Relaxed structures from a DFT study of Cl on C's site next to P on C's site in SiC (P63mc)

They can include metastable forms and reference structures, such as a clean host or a free molecule. Learned potentials proposed many of the starting structures, and made any amorphous part.

A periodic cell (C198ClPSi200), relaxed in DD-r2SCAN (15.1% exact exchange):
400
Lattice="15.3472 0 0 -7.6736 13.291 0 0 0 20.0951" pbc="T T T"
Si 6.139 0.001 0
Si 9.208 0.001 -0.001
Si 7.673 2.661 -0.001
Si 6.141 5.319 -0.002
Si 4.607 7.976 -0.002
Si 7.674 7.976 0
Si -3.07 10.633 0
Si 0 10.633 0
Si 3.071 10.632 -0.001
C 6.139 0.001 1.882
C 9.208 0.001 1.882
C -1.535 2.659 1.869
C 1.546 2.662 1.859
C 4.61 2.662 1.875
C 7.674 2.661 1.882
C 10.736 2.663 1.867
C 0.008 5.325 1.859
C 3.087 5.327 1.854
C 6.144 5.32 1.882
C 9.208 5.319 1.881
C 12.268 5.327 1.856
C -4.606 7.977 1.881
C -1.536 7.978 1.874
C 1.54 7.978 1.875
C 4.609 7.978 1.882
C 7.675 7.976 1.884
C -6.138 10.631 1.881
C -3.069 10.634 1.882
C 0 10.634 1.882
C 3.071 10.633 1.882
C 6.141 10.632 1.881
C -4.602 13.29 1.874
C 4.604 13.283 1.867
C 7.677 13.279 1.856
Si 0.018 1.757 2.461
Si 3.079 1.772 2.501
Si 6.14 1.774 2.508
Si 9.207 1.774 2.507
Si 12.261 1.763 2.477
Si 1.557 4.444 2.474
Si 4.608 4.434 2.504
Si 7.676 4.432 2.511
Si 10.744 4.433 2.501
Si -1.54 4.454 2.461
Si -3.069 7.093 2.502
Si 0.004 7.098 2.501
Si 3.074 7.092 2.504
Si 6.141 7.091 2.512
Si 9.209 7.09 2.512
Si -4.603 9.748 2.508
Si -1.534 9.748 2.509
Si 1.536 9.748 2.508
Si 4.606 9.749 2.511
Si 7.675 9.748 2.512
Si -6.135 12.404 2.502
Si -3.069 12.406 2.509
Si 0 12.405 2.509
Si 3.069 12.404 2.507
Si 6.141 12.405 2.501
C 0.025 1.731 4.33
C -1.558 4.473 4.33
C 1.593 4.465 4.334
C 3.077 1.772 4.377
C 6.141 1.772 4.397
C 9.207 1.773 4.397
C 12.259 1.762 4.351
C 4.616 4.433 4.398
C 7.677 4.432 4.403
C 10.741 4.433 4.397
C -3.071 7.097 4.395
C 0.003 7.096 4.377
C 3.077 7.099 4.398
C 6.142 7.091 4.404
C 9.21 7.09 4.403
C -4.602 9.749 4.398
C -1.535 9.748 4.399
C 7.675 9.748 4.403
C 1.535 9.75 4.397
C 4.606 9.75 4.403
C -6.133 12.401 4.395
C -3.069 12.405 4.399
C -0.001 12.405 4.397
C 3.069 12.404 4.397
C 6.14 12.403 4.397
Si -1.499 2.68 4.804
Si 3.072 0.01 5.011
Si 6.139 0.001 5.018
Si 9.206 -0.001 5.016
Si 12.278 -0.001 5.01
Si 1.514 2.693 4.978
Si 4.603 2.657 5.011
Si 7.672 2.658 5.019
Si 10.741 2.66 5.01
Si -3.076 5.327 5.002
Si 0.019 5.282 4.978
Si 3.086 5.327 5.004
Si 6.144 5.317 5.022
Si 9.208 5.317 5.025
Si -4.603 7.98 5.018
Si -1.526 7.973 5.011
Si 1.532 7.976 5.011
Si 4.607 7.98 5.022
Si 7.675 7.976 5.024
Si -6.134 10.632 5.018
Si -3.067 10.635 5.018
Si 0 10.634 5.018
Si 3.068 10.633 5.019
Si 6.139 10.633 5.025
Si -7.668 13.281 5.002
Si 0.213 3.668 6.764
C 1.676 2.61 6.89
C 4.632 2.656 6.904
C 7.66 2.654 6.904
C 10.684 2.657 6.906
C 3.073 5.319 6.911
C 6.141 5.318 6.909
C 9.203 5.319 6.914
C -3.093 5.368 6.904
C 0.028 5.464 6.891
C -4.61 7.992 6.905
C -1.539 7.988 6.905
C 1.547 8.001 6.904
C 4.606 7.976 6.909
C 7.674 7.976 6.91
C -6.128 10.62 6.905
C -3.068 10.635 6.905
C -0.003 10.635 6.905
C 3.058 10.624 6.904
C 6.138 10.628 6.914
C -7.641 13.246 6.904
C 4.573 13.241 6.906
C -4.595 13.282 6.905
C -1.535 13.288 6.905
C 1.526 13.287 6.897
P 13.754 2.625 6.951
Si 1.558 0.878 7.535
Si 4.609 0.885 7.531
Si 7.669 0.883 7.535
Si 10.724 0.876 7.547
Si 3.122 3.538 7.53
Si 6.146 3.544 7.532
Si -1.531 6.228 7.535
Si 4.611 6.207 7.535
Si 7.671 6.206 7.54
Si 10.721 6.241 7.54
Si 1.555 6.252 7.53
Si -3.071 8.87 7.53
Si 0.001 8.867 7.531
Si 3.072 8.868 7.532
Si 6.14 8.857 7.54
Si 9.207 8.861 7.537
Si -4.598 11.514 7.53
Si -1.535 11.52 7.533
Si 1.529 11.518 7.535
Si 7.695 11.482 7.54
Si 13.811 0.618 7.635
Si 9.164 3.541 7.55
Si 12.044 3.678 7.635
Si 4.578 11.483 7.55
C 1.543 0.866 9.44
C 4.605 0.884 9.429
C 7.661 0.884 9.428
C 10.699 0.861 9.419
C 6.147 3.548 9.427
C 9.191 3.535 9.44
C 3.109 3.553 9.436
C -1.548 6.22 9.44
C 1.561 6.233 9.436
C 4.608 6.206 9.429
C 7.673 6.205 9.429
C 10.735 6.215 9.433
C -3.078 8.866 9.426
C -0.002 8.864 9.429
C 3.076 8.867 9.427
C 6.14 8.861 9.429
C 9.206 8.86 9.429
C -4.604 11.51 9.426
C -1.539 11.517 9.427
C 1.526 11.511 9.428
C 4.587 11.509 9.44
C 7.68 11.506 9.433
C 13.822 0.779 9.464
Cl 0.01 3.551 9.453
C 12.189 3.607 9.464
Si 12.23 0.015 10.119
Si 10.732 2.61 10.119
Si 4.648 2.652 10.059
Si 7.672 2.655 10.056
Si 3.09 5.329 10.067
Si 6.145 5.318 10.051
Si 9.203 5.307 10.054
Si 12.254 5.338 10.09
Si -1.548 8.01 10.058
Si 1.55 8.017 10.059
Si 4.608 7.98 10.051
Si 7.672 7.975 10.051
Si 10.734 7.979 10.056
Si -3.07 10.633 10.051
Si -0.003 10.637 10.052
Si 3.066 10.634 10.056
Si 6.127 10.634 10.054
Si 9.207 10.624 10.056
Si -4.581 13.263 10.058
Si -1.533 13.287 10.052
Si 1.515 13.28 10.052
Si 7.68 13.261 10.09
Si 1.788 2.524 10.158
Si 0.01 5.604 10.158
Si 13.202 2.307 10.314
C 4.609 2.654 11.941
C 7.659 2.654 11.94
C 3.074 5.32 11.941
C 6.139 5.316 11.934
C 9.202 5.322 11.937
C -4.606 7.977 11.938
C -1.54 7.983 11.942
C 1.533 7.982 11.941
C 4.603 7.976 11.934
C 7.673 7.975 11.934
C -6.138 10.631 11.938
C -3.072 10.632 11.935
C -0.006 10.632 11.937
C 3.057 10.623 11.94
C 6.14 10.626 11.937
C -4.6 13.284 11.942
C -1.539 13.287 11.937
C 1.526 13.286 11.942
C 1.559 2.649 11.964
C -1.513 2.672 12.006
C 10.681 2.671 11.989
C 0.003 5.343 11.964
C 12.271 5.322 11.958
C 4.584 13.232 11.989
C 7.675 13.284 11.958
Si 12.24 1.751 12.514
Si -0.003 1.767 12.58
Si 3.098 1.754 12.595
Si 6.141 1.767 12.57
Si 9.183 1.77 12.588
Si -1.541 4.431 12.58
Si 1.547 4.438 12.575
Si 4.612 4.43 12.569
Si 7.674 4.426 12.565
Si 10.722 4.428 12.583
Si -3.076 7.095 12.577
Si -0.002 7.124 12.595
Si 3.073 7.097 12.569
Si 6.139 7.089 12.563
Si 9.204 7.089 12.563
Si -4.606 9.746 12.568
Si 7.671 9.744 12.563
Si -1.539 9.754 12.57
Si 1.53 9.752 12.57
Si 4.6 9.75 12.565
Si -6.137 12.398 12.577
Si -3.066 12.399 12.57
Si -0.004 12.403 12.568
Si 3.054 12.386 12.588
Si 6.126 12.389 12.583
C 12.262 1.764 14.449
C 0.002 1.769 14.46
C 3.073 1.768 14.467
C 6.136 1.769 14.458
C 9.194 1.763 14.471
C -1.537 4.435 14.46
C 1.533 4.43 14.453
C 4.604 4.429 14.454
C 7.672 4.428 14.454
C 10.74 4.433 14.466
C -3.071 7.093 14.46
C -0.002 7.095 14.467
C 3.067 7.09 14.454
C 6.137 7.088 14.452
C 9.206 7.089 14.453
C -4.605 9.747 14.454
C -1.538 9.748 14.457
C 1.53 9.747 14.458
C 4.601 9.748 14.454
C 7.672 9.746 14.453
C -6.137 12.402 14.46
C -3.07 12.403 14.457
C -0.007 12.402 14.457
C 3.054 12.398 14.471
C 6.138 12.402 14.466
Si 12.269 0.003 15.073
Si 10.74 2.65 15.073
Si 13.796 2.649 15.063
Si 1.532 2.655 15.078
Si 4.608 2.658 15.081
Si 7.67 2.656 15.081
Si -0.005 5.316 15.078
Si 3.071 5.318 15.074
Si 6.141 5.317 15.073
Si 9.206 5.316 15.076
Si 12.273 5.318 15.079
Si -1.541 7.98 15.083
Si 1.536 7.98 15.081
Si 4.605 7.977 15.073
Si 7.673 7.975 15.073
Si 10.739 7.976 15.076
Si -3.072 10.632 15.078
Si -0.003 10.634 15.079
Si 3.065 10.632 15.081
Si 6.137 10.632 15.076
Si 9.207 10.63 15.076
Si -4.603 13.284 15.083
Si -1.536 13.289 15.079
Si 1.526 13.287 15.086
Si 7.672 13.287 15.079
C 13.809 2.657 16.95
C 6.137 0 16.96
C 1.535 2.659 16.955
C 4.605 2.659 16.959
C 7.67 2.659 16.961
C 10.738 2.658 16.958
C -3.072 5.318 16.958
C 0 5.318 16.955
C 3.07 5.318 16.952
C 6.139 5.317 16.954
C 9.205 5.318 16.957
C -4.606 7.976 16.956
C -1.536 7.977 16.96
C 1.535 7.976 16.959
C 4.604 7.976 16.954
C 7.672 7.975 16.956
C -6.139 10.631 16.956
C -3.071 10.633 16.958
C -0.002 10.633 16.96
C 3.067 10.63 16.961
C 6.137 10.63 16.957
C -7.674 13.289 16.958
C -4.603 13.29 16.96
C 1.53 13.289 16.966
C 4.601 13.288 16.958
Si 1.534 0.885 17.582
Si 4.604 0.886 17.587
Si 7.672 0.887 17.59
Si 10.741 0.886 17.585
Si 13.809 0.885 17.579
Si -0.004 3.543 17.577
Si 3.071 3.546 17.581
Si 6.139 3.547 17.587
Si 9.206 3.545 17.584
Si 12.274 3.543 17.579
Si -1.537 6.204 17.582
Si 1.536 6.204 17.581
Si 4.607 6.205 17.58
Si 7.673 6.204 17.585
Si 10.739 6.204 17.582
Si -3.072 8.861 17.586
Si 0 8.862 17.587
Si 3.071 8.861 17.587
Si 6.139 8.861 17.585
Si 9.206 8.86 17.585
Si -4.606 11.517 17.586
Si -1.536 11.519 17.588
Si 1.534 11.518 17.59
Si 4.603 11.517 17.584
Si 7.672 11.516 17.582
C 1.536 0.886 19.466
C 4.605 0.887 19.473
C 7.672 0.888 19.477
C 10.742 0.886 19.472
C 13.812 0.885 19.466
C 0.001 3.545 19.463
C 3.074 3.548 19.464
C 6.14 3.548 19.473
C 9.205 3.548 19.471
C 12.276 3.546 19.466
C -1.535 6.205 19.466
C 1.539 6.206 19.464
C 4.611 6.207 19.464
C 7.674 6.205 19.473
C 10.738 6.207 19.466
C -3.071 8.862 19.473
C 0.001 8.862 19.473
C 3.072 8.861 19.473
C 6.14 8.861 19.473
C 9.207 8.861 19.473
C -4.605 11.518 19.473
C -1.535 11.519 19.475
C 1.535 11.518 19.477
C 4.605 11.515 19.471
C 7.674 11.513 19.466
Si 3.07 0 20.09
Si -1.535 2.659 20.081
Si 1.54 2.661 20.079
Si 4.606 2.661 20.09
Si 10.739 2.661 20.084
Si 0.004 5.32 20.079
Si 3.079 5.323 20.078
Si 9.207 5.319 20.092
Si 12.272 5.321 20.077
Si -4.606 7.976 20.092
Si -1.535 7.976 20.09
Si 1.538 7.976 20.09
Si -6.139 10.632 20.092
Si 6.14 10.632 20.092
Si 4.604 13.287 20.084
Si 7.674 13.285 20.077

A periodic cell (C198ClPSi200, charge -1, net moment 1 μB), relaxed in DD-r2SCAN (15.1% exact exchange):
400
Lattice="15.3472 0 0 -7.6736 13.291 0 0 0 20.0951" pbc="T T T"
Si 6.138 0.001 0
Si 9.209 0 -0.001
Si 7.673 2.661 -0.001
Si 6.141 5.319 -0.002
Si 4.607 7.976 -0.002
Si 7.674 7.975 0
Si -3.07 10.633 0
Si 0 10.632 0
Si 3.071 10.632 0
C 6.139 0.001 1.881
C 9.209 0.001 1.881
C -1.534 2.658 1.869
C 1.546 2.662 1.859
C 4.61 2.662 1.875
C 7.674 2.66 1.882
C 10.736 2.663 1.867
C 0.009 5.325 1.858
C 3.087 5.327 1.854
C 6.144 5.32 1.881
C 9.208 5.319 1.881
C 12.269 5.326 1.855
C -4.605 7.977 1.88
C -1.535 7.978 1.873
C 1.541 7.978 1.874
C 4.609 7.978 1.882
C 7.676 7.976 1.885
C -6.138 10.631 1.881
C -3.069 10.634 1.882
C 0.001 10.633 1.881
C 3.072 10.633 1.882
C 6.141 10.632 1.882
C -4.602 13.29 1.875
C 4.605 13.283 1.867
C 7.677 13.278 1.856
Si 0.018 1.757 2.464
Si 3.078 1.772 2.504
Si 6.14 1.773 2.51
Si 9.207 1.773 2.508
Si 12.262 1.763 2.479
Si 1.556 4.443 2.476
Si 4.609 4.433 2.504
Si 7.676 4.432 2.512
Si 10.744 4.433 2.501
Si -1.539 4.454 2.464
Si -3.069 7.093 2.503
Si 0.004 7.097 2.503
Si 3.074 7.091 2.505
Si 6.141 7.09 2.514
Si 9.21 7.09 2.513
Si -4.602 9.748 2.51
Si -1.534 9.747 2.51
Si 1.536 9.747 2.509
Si 4.606 9.748 2.513
Si 7.675 9.748 2.513
Si -6.135 12.404 2.504
Si -3.069 12.406 2.511
Si 0 12.405 2.509
Si 3.07 12.404 2.508
Si 6.141 12.405 2.503
C 0.024 1.731 4.331
C -1.557 4.472 4.33
C 1.592 4.464 4.335
C 3.075 1.773 4.379
C 6.141 1.772 4.397
C 9.207 1.773 4.397
C 12.26 1.762 4.351
C 4.618 4.432 4.395
C 7.677 4.431 4.402
C 10.74 4.432 4.394
C -3.071 7.097 4.393
C 0.003 7.095 4.377
C 3.077 7.098 4.397
C 6.142 7.091 4.404
C 9.21 7.09 4.404
C -4.602 9.748 4.398
C -1.534 9.748 4.397
C 4.607 9.75 4.403
C 7.675 9.748 4.404
C 1.536 9.75 4.396
C -6.133 12.4 4.395
C -3.069 12.405 4.399
C -0.001 12.406 4.395
C 3.069 12.404 4.398
C 6.14 12.402 4.397
Si -1.496 2.681 4.81
Si 3.071 0.011 5.014
Si 6.139 0 5.019
Si 9.206 -0.001 5.017
Si 12.278 -0.001 5.012
Si 1.507 2.697 4.988
Si 4.602 2.656 5.013
Si 7.672 2.658 5.021
Si 10.742 2.66 5.011
Si -3.076 5.326 5.002
Si 0.02 5.279 4.987
Si 3.087 5.325 5.005
Si 6.144 5.316 5.024
Si 9.208 5.316 5.027
Si -4.601 7.98 5.021
Si -1.525 7.972 5.015
Si 1.532 7.975 5.015
Si 4.605 7.979 5.026
Si 7.675 7.976 5.026
Si -6.133 10.632 5.021
Si -3.066 10.634 5.021
Si 0 10.634 5.017
Si 3.067 10.632 5.023
Si 6.138 10.633 5.028
Si -7.668 13.281 5.005
Si 0.215 3.67 6.797
C 1.678 2.608 6.892
C 4.633 2.655 6.904
C 7.66 2.654 6.904
C 10.683 2.657 6.904
C 3.076 5.317 6.903
C 6.141 5.317 6.909
C 9.203 5.319 6.913
C -3.095 5.366 6.896
C 0.029 5.466 6.889
C -4.609 7.991 6.906
C -1.539 7.988 6.902
C 1.547 8.001 6.901
C 4.605 7.976 6.91
C 7.674 7.975 6.911
C -6.127 10.619 6.905
C -3.067 10.634 6.905
C -0.003 10.638 6.899
C 3.059 10.623 6.905
C 6.138 10.628 6.914
C -7.641 13.245 6.904
C 4.574 13.241 6.906
C -4.595 13.281 6.906
C -1.535 13.288 6.905
C 1.526 13.287 6.896
P 13.755 2.625 6.953
Si 1.558 0.877 7.541
Si 4.609 0.885 7.533
Si 7.67 0.882 7.537
Si 10.724 0.876 7.548
Si 3.122 3.538 7.535
Si 6.146 3.544 7.535
Si -1.534 6.225 7.539
Si 1.559 6.249 7.536
Si 4.609 6.205 7.537
Si 7.671 6.205 7.541
Si 10.723 6.239 7.541
Si -3.067 8.868 7.54
Si 0.001 8.869 7.531
Si 3.069 8.866 7.542
Si 6.138 8.856 7.542
Si 9.209 8.86 7.54
Si -4.596 11.513 7.533
Si -1.534 11.519 7.535
Si 1.528 11.517 7.537
Si 7.696 11.481 7.542
Si 13.812 0.619 7.638
Si 9.165 3.54 7.553
Si 12.045 3.678 7.634
Si 4.578 11.483 7.554
C 1.547 0.861 9.442
C 4.606 0.883 9.43
C 7.662 0.884 9.429
C 10.697 0.86 9.417
C 3.109 3.546 9.437
C 6.146 3.546 9.428
C 9.192 3.534 9.441
C -1.581 6.222 9.419
C 1.592 6.232 9.417
C 4.611 6.204 9.429
C 7.673 6.203 9.43
C 10.732 6.214 9.433
C -3.072 8.869 9.432
C -0.002 8.882 9.417
C 3.069 8.868 9.432
C 6.138 8.86 9.43
C 9.207 8.859 9.43
C -4.603 11.509 9.427
C -1.539 11.52 9.428
C 1.527 11.513 9.429
C 4.588 11.513 9.441
C 7.681 11.504 9.434
C 13.824 0.775 9.463
Cl 0.024 3.559 9.462
C 12.188 3.604 9.46
Si 4.6 7.98 10.05
Si -0.003 10.637 10.05
Si 12.231 0.024 10.122
Si 1.75 2.541 10.142
Si 10.741 2.605 10.12
Si 4.643 2.651 10.059
Si 7.673 2.655 10.056
Si 3.085 5.325 10.061
Si 6.143 5.319 10.051
Si 9.204 5.306 10.053
Si 12.259 5.337 10.083
Si -4.605 7.98 10.055
Si -1.52 7.992 10.071
Si 1.523 7.998 10.073
Si 7.672 7.974 10.051
Si -3.068 10.63 10.051
Si 3.065 10.632 10.056
Si 6.126 10.634 10.053
Si 9.209 10.622 10.055
Si -4.581 13.263 10.058
Si -1.535 13.287 10.053
Si 1.516 13.28 10.052
Si 7.683 13.261 10.088
Si 0.007 5.827 10.242
Si 13.217 2.312 10.308
C 4.61 2.653 11.942
C 7.659 2.653 11.94
C 3.072 5.318 11.941
C 6.139 5.315 11.935
C 9.203 5.321 11.938
C 4.606 7.974 11.935
C 7.673 7.974 11.935
C 10.739 7.976 11.939
C -6.137 10.63 11.939
C -3.073 10.635 11.937
C -0.006 10.631 11.938
C 3.058 10.627 11.94
C 6.14 10.625 11.938
C -4.599 13.283 11.943
C -1.538 13.287 11.938
C 1.525 13.287 11.943
C 1.562 2.643 11.962
C -1.514 2.664 12.009
C 10.681 2.67 11.99
C -3.073 5.321 11.956
C 0.006 5.318 12
C -1.555 7.992 11.955
C 1.551 7.991 11.956
C 4.585 13.23 11.991
C 7.676 13.281 11.958
Si 12.242 1.75 12.505
Si 0 1.767 12.577
Si 3.095 1.755 12.59
Si 6.14 1.767 12.569
Si 9.184 1.77 12.587
Si -1.534 4.426 12.579
Si 1.542 4.431 12.576
Si 4.609 4.429 12.566
Si 7.674 4.426 12.563
Si 10.725 4.429 12.581
Si -3.075 7.096 12.577
Si 0 7.119 12.556
Si 3.072 7.098 12.57
Si 6.139 7.089 12.56
Si 9.205 7.089 12.561
Si -4.603 9.745 12.565
Si 4.598 9.749 12.562
Si 7.672 9.743 12.561
Si -1.542 9.753 12.572
Si 1.535 9.75 12.571
Si -6.136 12.397 12.575
Si -3.066 12.399 12.568
Si -0.004 12.401 12.567
Si 3.056 12.386 12.585
Si 6.126 12.388 12.582
C 12.262 1.763 14.448
C 0.003 1.768 14.461
C 3.074 1.767 14.467
C 6.136 1.769 14.458
C 9.195 1.763 14.471
C -1.539 4.433 14.464
C 1.537 4.428 14.458
C 4.605 4.428 14.454
C 7.672 4.428 14.454
C 10.74 4.432 14.466
C -3.072 7.091 14.463
C -0.002 7.1 14.46
C 3.069 7.088 14.458
C 6.138 7.088 14.451
C 9.206 7.088 14.453
C -4.604 9.746 14.455
C 1.53 9.75 14.461
C 4.6 9.747 14.454
C 7.672 9.745 14.453
C -1.537 9.751 14.461
C -6.136 12.402 14.461
C -3.07 12.403 14.457
C -0.007 12.403 14.459
C 3.054 12.399 14.471
C 6.139 12.402 14.467
Si 12.269 0.004 15.07
Si 10.742 2.65 15.07
Si 13.796 2.65 15.061
Si 1.533 2.656 15.078
Si 4.608 2.657 15.079
Si 7.67 2.656 15.079
Si -0.004 5.323 15.069
Si 3.071 5.317 15.074
Si 6.14 5.316 15.071
Si 9.207 5.316 15.074
Si 12.274 5.317 15.078
Si -1.535 7.978 15.077
Si 1.531 7.978 15.075
Si 4.603 7.976 15.072
Si 7.673 7.974 15.071
Si 10.741 7.974 15.074
Si -3.071 10.632 15.077
Si -0.003 10.634 15.079
Si 3.064 10.632 15.079
Si 6.136 10.631 15.075
Si 9.208 10.629 15.074
Si -4.603 13.285 15.08
Si -1.536 13.289 15.077
Si 1.526 13.287 15.085
Si 7.673 13.288 15.078
C 6.138 0 16.96
C 1.536 2.658 16.956
C 4.606 2.659 16.959
C 7.67 2.659 16.961
C 10.738 2.658 16.958
C 13.81 2.656 16.951
C -3.072 5.318 16.96
C 0.001 5.318 16.953
C 3.072 5.317 16.955
C 6.14 5.317 16.954
C 9.205 5.317 16.957
C -1.537 7.977 16.96
C 1.536 7.977 16.958
C 4.605 7.976 16.955
C 7.673 7.974 16.956
C 10.741 7.976 16.957
C -6.139 10.631 16.956
C -3.071 10.633 16.959
C -0.001 10.633 16.962
C 3.068 10.63 16.962
C 6.138 10.63 16.957
C -7.673 13.289 16.959
C -4.603 13.289 16.96
C 1.53 13.289 16.967
C 4.601 13.287 16.959
Si 1.534 0.885 17.582
Si 4.604 0.886 17.586
Si 7.672 0.886 17.589
Si 10.742 0.885 17.583
Si 13.809 0.885 17.578
Si -0.003 3.544 17.575
Si 3.071 3.546 17.581
Si 6.139 3.546 17.586
Si 9.206 3.545 17.583
Si 12.275 3.542 17.578
Si -1.535 6.204 17.58
Si 1.535 6.204 17.579
Si 4.607 6.205 17.58
Si 7.673 6.203 17.584
Si 10.74 6.204 17.581
Si -3.071 8.861 17.585
Si 0 8.861 17.585
Si 3.07 8.86 17.586
Si 6.139 8.86 17.584
Si 9.207 8.86 17.584
Si -4.605 11.517 17.586
Si -1.536 11.519 17.587
Si 1.534 11.518 17.589
Si 4.603 11.517 17.583
Si 7.672 11.515 17.581
C 1.537 0.885 19.467
C 4.605 0.887 19.473
C 7.673 0.888 19.477
C 10.742 0.886 19.472
C 13.813 0.884 19.466
C 0.001 3.545 19.463
C 3.074 3.547 19.464
C 6.14 3.548 19.473
C 9.205 3.547 19.471
C 12.276 3.545 19.466
C -1.534 6.205 19.466
C 1.54 6.206 19.464
C 4.612 6.207 19.465
C 7.674 6.205 19.473
C 10.738 6.206 19.467
C -3.071 8.862 19.473
C 0.001 8.862 19.473
C 3.073 8.861 19.473
C 6.141 8.861 19.474
C 9.208 8.861 19.473
C -4.605 11.518 19.473
C -1.535 11.519 19.476
C 1.536 11.518 19.477
C 4.605 11.515 19.471
C 7.674 11.513 19.467
Si 3.07 0 20.091
Si -1.534 2.659 20.081
Si 1.54 2.661 20.079
Si 4.606 2.661 20.091
Si 10.74 2.661 20.084
Si 0.004 5.32 20.079
Si 3.079 5.322 20.078
Si 9.207 5.319 20.092
Si 12.273 5.321 20.077
Si -4.605 7.976 20.093
Si -1.535 7.976 20.09
Si 1.538 7.976 20.09
Si -6.139 10.632 20.093
Si 6.14 10.632 20.093
Si 4.605 13.287 20.084
Si 7.675 13.285 20.078
